DFT results

Compound  Symmetry  Theory  Remark  Fermi velocity averaged over the Fermi surface [10⁵ m/s]
Mn2VNb  P4/mmm  DFT (r2SCAN)  doubtful  4.700